DFT results

When Al3O12Sc3W (space group #146) is calculated with DFT (PBEsol), the ΔEf is -3.07 eV atom⁻¹.